First-principles data

| Compound | Symmetry | Case | Functional | Result |
|---|---|---|---|---|
| LaCu2Sn2(1 0 0) surface | P4/nmm | 4.5-Å-thick slab | PET-OMAD-S (machine-learned potential) | surface energy 0.88 J/m2 |
| ordered Sc0.75In0.25N | Pm-3m | - | LAK | elastic-constant Debye temperature TD 742.1 K |